formula	system	functional	remark	result
cuprostibite (Cu<sub>2</sub>Sb)	r2SCAN structure	LAK + Boltzmann transport with a constant mean free path	the same calculation in r2SCAN missed its lab check	ordinary weak-field Hall coefficient at 295 K (negative if electron-like) (field along a) 1.21 ×10⁻¹⁰ m³/C; ordinary weak-field Hall coefficient at 295 K (negative if electron-like) (field along c) 1.67 ×10⁻¹⁰ m³/C; ordinary weak-field Hall coefficient at 295 K (negative if electron-like) (averaged over directions) 1.36 ×10⁻¹⁰ m³/C
Ta adatom on a free-standing 1H-MoTe<sub>2</sub> monolayer containing a single top-layer Te vacancy	-	r2SCAN+rVV10	not checked against measurements; leaving the opening costs more	barrier to pass through the sheet from where it lands (from above) 1.96 eV; barrier to pass through the sheet from where it lands (from below) 2.13 eV
Ru(0001), with a quarter layer of O in hcp hollows (2×2)	C atom (in C2H6Al; bonded to 3 H and Al) of reacted AlMe3 (split into C2H6Al (on O and Ru) and CH3 (on Ru)), coverage 0.99 per nm²	r2SCAN on r2SCAN+rVV10 geometries	other products may be lower	Bader charge of C (ground state) -0.74 e; Bader charge of C (with the core hole, counting its charge) -1.35 e; adsorbate's gain of Bader electrons with the core hole (which overstates the charge transfer) 0.45
gaseous GeClI3	name: chlorotriiodogermane	binary-encounter-Bethe (BEB) theory on Hartree-Fock orbitals with an ωB97M-V threshold	not checked against measurements	total electron-impact ionization cross section at 70 eV 20.4 Å²; total electron-impact ionization cross section at 100 eV 18.8 Å²; total electron-impact ionization cross section at 200 eV 13.8 Å²; total electron-impact ionization cross section at 500 eV 7.57 Å²; total electron-impact ionization cross section at 1000 eV 4.47 Å²